First-principles data

Crystal; Symmetry; System; Theory; Remark; Result; measured
platinum palladium silicide PtPdSi2; P21/m, no. 11; (010) face, 5.3 Å thick film; PET-OMat-S (machine-learned potential); -; surface formation energy 1.29 J m-2; -
CoCuAl3 intermetallic; P3m1, no. 156; (11-20) face, 8.1 Å thick film; DFT-PBEsol; -; surface formation energy 1.79 J m-2; -
HfSSe; P3m1; sheet, 1 layer; RPBE; -; E_vac − E_CBM 4.87 eV; -
ceria (CeO2); Fm-3m, no. 225; (111) face, 6.3 Å thick film; DFT-PBEsol; doubtful: it includes the strain energy of another functional's geometry; surface formation energy 0.86 J m-2; CeO2 (Fm-3m): mean surface energy = 0.86 J/m² (surface enthalpy, hydrated surface, averaged over facets, calorimetry on nanoparticles)